Calculated properties

crystal; symmetry; system; theory; remark; result
Al2O3/4H-SiC(0001); -; "Al atom (bonded to 4 O at 1.71 to 1.78 Å; 3.0 Å from the defect's centre; 5.8 Å into the amorphous Al2O3 from the interface at the Si face (0001) of 4H-SiC) at an O vacancy (charge +2; 2.9 Å into the amorphous Al2O3 from the interface at the Si face (0001) of 4H-SiC) in a stack"; HSE06 ΔSCF; "atoms' shifts narrowly missed their lab check; one small model of the interface; includes a wider rearrangement of the stack; atoms move off their sites; the frozen core made Al's shifts 12% off in test molecules"; Al 2p binding energy shift relative to the average inside the defect-free amorphous Al2O3 0.20 eV
HfZrO4; Pc; Al on Hf's site next to Ti on Hf's site, polar orthorhombic phase, Hf and Zr in alternate (001) planes, charge -1, atom: Al with 6 O at 1.89 to 2.15 Å, part of the defect; PBEsol ΔSCF on r2SCAN geometries; such values missed their lab check, which had only other elements; Al 2p BE shift referenced to the aluminum-on-hafnium defect with charge -1 -0.12 eV
wurtzite aluminum nitride; -; O-Ge pair (O_N–Ge_Al), charge -2, atom: Al with 1 O at 1.78 Å and 3 N at 1.88 Å, 1.8 Å from the defect; HSE06 ΔSCF on r2SCAN geometries; such values missed their lab check, which had only other elements; Al 2p binding energy shift with respect to the pristine bulk -0.40 eV
a-Al2O3 on a-InGa3Zn2O8; -; "Al atom (bonded to 1 H at 1.64 Å and 3 O at 1.72 to 1.78 Å; bonded to the added H; 1.8 Å into the amorphous Al2O3 from the interface) at an O vacancy with added 2 H (charge +2; 0.1 Å into the amorphous Al2O3 from the interface) in a stack"; r2SCAN ΔSCF on HSE06 geometries; "atoms' shifts narrowly missed their lab check; one small model of the interface; includes a wider rearrangement of the stack; the frozen core made Al's shifts 12% off in test molecules"; Al 2p binding energy shift relative to the average inside the defect-free amorphous Al2O3 0.50 eV
a-Al2O3 on a-InGaZn4O7; -; "Al atom (bonded to 4 O at 1.74 to 1.89 Å; 2.6 Å from the defect's centre; 2.2 Å into the amorphous Al2O3 from the interface) at interstitial O (charge 0; 1.4 Å into the amorphous Al2O3 from the interface) in a stack"; HSE06 ΔSCF; "atoms' shifts narrowly missed their lab check; one small model of the interface; includes a wider rearrangement of the stack; atoms move off their sites; the frozen core made Al's shifts 12% off in test molecules"; XPS binding-energy shift of Al 2p from the same atom's defect-free value -0.02 eV
amorphous Al2O3 on amorphous In3GaZn2O8; -; "Al atom (bonded to 4 O at 1.73 to 1.83 Å; 2.4 Å from the defect's centre; 0.8 Å into the amorphous Al2O3 from the interface) at an O vacancy with added H (charge +3; 1.2 Å into the amorphous In3GaZn2O8 from the interface) in a stack"; r2SCAN ΔSCF on HSE06 geometries; "atoms' shifts narrowly missed their lab check; one small model of the interface; includes a wider rearrangement of the stack; atoms move off their sites; the passivant doesn't stay bonded at the defect; the frozen core made Al's shifts 12% off in test molecules"; Al 2p binding energy shift relative to the average inside the defect-free amorphous Al2O3 1.69 eV
(001)-oriented monoclinic HfO2 between (001)-oriented Ti3AlC electrodes; -; "Al atom (bonded to 1 O at 1.90 Å and 5 Ti at 2.76 to 3.14 Å; 2.7 Å from the defect's centre; in the electrode's outer plane) at a Ti vacancy (in the electrode's outer plane) in a stack"; r2SCAN ΔSCF; "atoms' shifts narrowly missed their lab check; one small model of the interface; atoms move off their sites; the stack's own moments are left out; the frozen core made Al's shifts 12% off in test molecules"; XPS binding-energy shift of Al 2p from the same atom's defect-free value 0.75 eV
a-HfO2 on a-Al2O3; -; "Al atom (bonded to 4 O at 1.70 to 1.84 Å; 2.6 Å from the defect's centre; 4.4 Å into the amorphous Al2O3 from the interface) at an O vacancy (charge +2; 5.1 Å into the amorphous Al2O3 from the interface) in a stack"; HSE06 ΔSCF; "atoms' shifts narrowly missed their lab check; one small model of the interface; includes a wider rearrangement of the stack; the frozen core made Al's shifts 12% off in test molecules"; XPS binding-energy shift of Al 2p from the same atom's defect-free value 1.57 eV
rhombohedral lanthanum aluminum oxide; -; H-Ca pair (H_i–Ca_La), charge 0, atom: Al with 6 O at 1.82 to 2.05 Å, 2.0 Å from the defect; r2SCAN ΔSCF; such values missed their lab check, which had only other elements; "Al 2p binding energy shift with respect to the pristine bulk 0.22 eV; initial-state Al 2p binding-energy shift with respect to the pristine crystal 0.23 eV; final-state term of the Al 2p CLS (referenced to the defect-free bulk) -0.01 eV"
hafnon (hafnium orthosilicate); -; H-Al pair (H_i–Al_Si), charge 0, atom: Al with 4 O at 1.70 to 1.80 Å, part of the defect; PBEsol ΔSCF on r2SCAN geometries; such values missed their lab check, which had only other elements; Al 2p BE shift referenced to the aluminum-on-silicon defect with charge -1 0.81 eV
amorphous Al2O3 on amorphous InGaZnO4; -; "Al atom (bonded to 4 O at 1.76 to 1.83 Å; 2.7 Å from the defect's centre; 1.7 Å into the amorphous Al2O3 from the interface) at an O vacancy with added N (charge +4; spin moment 1 μB; 0.4 Å into the amorphous Al2O3 from the interface) in a stack"; r2SCAN ΔSCF on HSE06 geometries; "atoms' shifts narrowly missed their lab check; one small model of the interface; the mean of any spin-split line; includes a wider rearrangement of the stack; an unsure alignment; atoms move off their sites; the passivant doesn't stay bonded at the defect; the frozen core made Al's shifts 12% off in test molecules"; XPS binding-energy shift of Al 2p from the same atom's defect-free value 1.91 eV
Al2O3 on (001)-oriented Ge; -; "Al atom (bonded to 5 O at 1.77 to 2.07 Å; 3.6 Å from the defect's centre; 4.4 Å into the amorphous Al2O3 from the interface) at an O vacancy (charge 0; 3.5 Å into the amorphous Al2O3 from the interface) in a stack"; PBEsol ΔSCF on HSE06 geometries; "atoms' shifts narrowly missed their lab check; one small model of the interface; the frozen core made Al's shifts 12% off in test molecules"; "XPS binding-energy shift of Al 2p from the same atom's defect-free value 0.13 eV; initial-state term of ΔEB(Al 2p) relative to the same atom in the defect-free model 0.17 eV; final-state contribution to the Al 2p core-level shift relative to the same atom without the defect -0.04 eV"
polar-oriented Al0.25Ga0.75N with Si3N4 overlayers; -; "Al atom (bonded to 3 N at 1.85 to 1.89 Å; 2.0 Å from the defect's centre; 5.8 Å into the Al0.25Ga0.75N from the interface at the metal face (0001) of Al0.25Ga0.75N) at an N vacancy (charge +1; 5.8 Å into the Al0.25Ga0.75N from the interface at the N face (000-1) of Al0.25Ga0.75N) in a stack"; r2SCAN ΔSCF on HSE06 geometries; "atoms' shifts narrowly missed their lab check; one small model of the interface; the frozen core made Al's shifts 12% off in test molecules"; XPS binding-energy shift of Al 2p from the same atom's defect-free value 0.56 eV
α-aluminium oxide; -; La-Ge pair (La_Al–Ge_Al), charge -1, atom: Al with 6 O at 1.90 to 1.94 Å, 3.2 Å from the defect; PBEsol ΔSCF on r2SCAN geometries; such values missed their lab check, which had only other elements; Al 2p binding energy shift with respect to the pristine bulk -0.54 eV
wurtzite gallium(III) nitride; P63mc; Be-Al pair (Be_i–Al_Ga), charge +2, atom: Al with 4 N at 1.83 to 1.95 Å and 1 Be at 2.24 Å, part of the defect; HSE06 ΔSCF on r2SCAN geometries; such values missed their lab check, which had only other elements; Al 2p BE shift referenced to the aluminum-on-gallium defect with charge 0 1.19 eV
TiN(001)–amorphous Al2O3–TiN(001) junction with O added at an areal density of 5.2 nm⁻²; -; "Al atom (bonded to 3 O at 1.75 to 1.86 Å and 1 N at 1.83 Å; bonded to the added N; 2.9 Å into the amorphous Al2O3 from the electrode's outer plane) at N on O's site (1.9 Å into the amorphous Al2O3 from the electrode's outer plane) in a stack"; r2SCAN ΔSCF; "atoms' shifts narrowly missed their lab check; one small model of the interface; the stack has a lower, rebuilt form; the frozen core made Al's shifts 12% off in test molecules"; XPS binding-energy shift of Al 2p from the same atom's defect-free value -0.66 eV